Calculated properties

According to r2SCAN+rVV10//rev-vdW-DF2, the surface reaction Ta(NH2)Br5(ads) → Ta(HBr)(NH)Br4(ads) on N-terminated ε-TaN(10-11) (remark: this method puts whole depositions too far uphill) has a ΔE_rxn (species adsorbed separately) of 1.49 eV.
At the DFT (r2SCAN) level, a Zn atom (bonded to 4 O; 2.45 Å from the defect) at interstitial H (charge -1; as a hydroxyl; nearest metals Zn at 2.4 Å, Zn at 2.4 Å, Zn at 2.6 Å, In at 2.6 Å and In at 2.7 Å) in non-crystalline In–Ga–Zn oxide with [In]:[Ga]:[Zn] = 3:1:2 (remark: such values missed their lab check; a learned potential made the glass; it may ionize in a larger cell; metals trap two of the electrons, and in HSE06 such forms are almost never as stable as charge +1; the sign means little, as η is near 1) shows a ⁶⁷Zn quadrupole coupling constant (C_Q) of 22.3 MHz and an EFG asymmetry parameter η of 0.90.
At the HSE06 at r2SCAN's lattice level, the carbon–platinum complex (C_Si–Pt_Si) in diamond cubic silicon (charge 0, C3v symmetry, local vibrational mode: the highest of 2, 2-fold degenerate) shows an ω_harm (64-site cell, 1 k-point) of 675 cm-1.
According to harmonic transition-state theory on RPBE//rev-vdW-DF2, the reaction MoO2* → MoO* + O* on Si-terminated hexagonal MoSi2(10-11) has a lg(k_fwd/s⁻¹) at 200 °C of 3.1, a lg(k_fwd/s⁻¹) at 300 °C of 4.8, a lg(k_fwd/s⁻¹) at 400 °C of 6.0 and a log10(k_rev/s⁻¹) at 300 °C, per site at unit coverages of 7.0.
According to ωB97M-V//r2SCAN+rVV10, the reaction Ru(chd)(CO)3 → Ru(chd)(CO)2* + CO (Ru(chd)(CO)3 = tricarbonyl(1,3-cyclohexadiene)ruthenium) at a full inhibitor layer of acetylacetone (enol) (bound by Hacac + NH2* → C5H7O2* + NH3; 3.4 per nm²), less one molecule per cell, on NH2/NH-terminated amorphous Si3N4 (4.3 NH2/nm², 4.3 NH/nm²) (1.16 nm² cell) (remark: not checked against measurements; its edge-sharing tetrahedra may be unusually reactive; one patch of a glass that a learned potential made; the slab has a lower form) has a final-state energy with products adsorbed, relative to reactants at infinite separation of 1.21 eV and a reaction energy from the separated reactants to the separated products of 1.14 eV.
At the r2SCAN+rVV10 level, wurtzite GaN with Ca on 16.7% of the cation sites and Ta on 8.33% of the cation sites (stress-free, one quasi-random Ga36Ca8Ta4N48 cell, single domain) (remark: not checked against measurements) shows a piezoelectric constant e33 of 1.05 C/m², a piezoelectric constant e31 of -0.44 C/m², a piezoelectric constant e15 of -0.32 C/m² and an effective piezoelectric stress coefficient e31,f of a clamped film of -0.89 C/m².
At the r2SCAN+rVV10 level, tetragonal P42/nmc ZrO2 with La substituting 6.25% of the cation sites and charge-compensating vacancies on 1.56% of the O sites (clamped to the polar phase's (001) plane at 0% biaxial strain, in its own lowest orientation, one quasi-random Zr30La2O63 cell) shows a crystallographic density of 6.052 g cm⁻³ and an effective IR-active phonon frequency of 185 cm-1.
At the ωB97M-V//ωB97X-D3(BJ) level, the reaction AlH2Br(g) + e⁻ → AlHBr(g) + H⁻(g) (remark: not checked against measurements) shows a thermodynamic threshold energy at 0 K of 2.81 eV.